First-principles data

Si_C defect near the polar-face SiO₂/4H-SiC interface, interface 2: SiO₂ on the (000-1) C-polar face of 4H-SiC, site 0.4 Å into the 4H-SiC, 4 Si neighbours
functional: HSE06
remark: one site in one model; a metastable level; includes a wider rearrangement of the stack; not converged with the cell's size; this method missed its lab check
thermodynamic transition level ε(-1/-2) relative to the 4H-SiC valence band maximum: 2.79 eV
EC − ε(-1/-2) of 4H-SiC: 0.34 eV
thermodynamic charge-state transition energy (-1/-2) measured from the valence band top of amorphous SiO₂: 5.14 eV
conduction band minimum of amorphous SiO₂ minus the (-1/-2) charge transition level: 2.33 eV